Task: estimate the rev-vdW-DF2//r2SCAN+rVV10 result for the reaction O-H* + Ta(NtBu)(NMe2)3 → O-Ta(NtBu)(NMe2)2* + HNMe2 (first ligand exchange) on (101) surface of α-cristobalite SiO2 with 4.9 Q³ silanols per nm² (1.63 nm² cell) (remark: r2SCAN+rVV10 missed its lab check on barriers; a barrierless path may exist; a lower path may exist).
Answer: E_a (from the adsorbed state) 0.11 eV, TS energy relative to isolated reactants -0.98 eV, reverse barrier height measured from the adsorbed product state 1.18 eV and overall barrier for reaction and desorption, taken as the largest uphill energy difference from any earlier to any later state 0.88 eV

Task: estimate the HSE06-D3(BJ)//r2SCAN+rVV10 with a CCSD(T) cluster correction result for the reaction N-H* + BMe3 → N-BMe2* + CH4 (first ligand exchange) on β-Si3N4(0001) with 6.0 NH2 and 6.0 NH per nm² (1.50 nm² cell) (remark: r2SCAN+rVV10 missed its lab check on barriers).
Answer: E_a (from the adsorbed state) 1.70 eV, TS energy relative to isolated reactants 0.74 eV, reverse barrier height measured from the adsorbed product state 2.38 eV and overall barrier for reaction and desorption, taken as the largest uphill energy difference from any earlier to any later state 1.70 eV

Task: estimate the RPBE//r2SCAN+rVV10 result for the reaction Si-H* + V(NMe2)4 → Si-V(NMe2)3* + HNMe2 (ligand exchange on a hydrogen-ended surface) on H-terminated Si(100)-(2×1) with one H per dimer atom (1.18 nm² cell) (remark: not checked against measurements; a lower path may exist).
Answer: activation barrier from the adsorbed state 0.72 eV, E_TS relative to separated reactants 1.36 eV, reverse reaction barrier relative to the adsorbed product state -0.39 eV and energetic span of the reaction path, desorption included (largest rise from any state to a later one) 1.75 eV

Task: estimate the HSE06-D3(BJ)//r2SCAN+rVV10 result for the reaction GaCl3(g) + H* → GaCl2* + HCl(g) (exchange with a surface group; the two bonds swap partners) at a surface Ge atom on H-terminated Ge(111) (1.25 nm² cell) (remark: not checked against measurements).
Answer: activation barrier from the adsorbed state 1.20 eV, E_TS relative to separated reactants 0.36 eV and reverse reaction barrier relative to the adsorbed product state 0.91 eV

Task: estimate the ωB97M-V//r2SCAN+rVV10 result for the ligand transfer F* + Sn(acac)2 → acac* + SnF(acac), which hands acac to a top Hf atom (originally bonded to 5 F and 1 O) on amorphous HfO2 with 6.7 F per nm² (1.19 nm² cell) (remark: r2SCAN+rVV10 missed its lab check on barriers; a higher saddle may lie on the way; a lower path may exist; one patch of a glass that a learned potential made; the saddle may be that of another motion; the surface is metastable, as it has a lower form).
Answer: intrinsic activation energy (relative to the adsorbed reactant) 0.54 eV, transition state energy with respect to the separated reactants -1.15 eV and reverse activation barrier relative to an intermediate 0.63 eV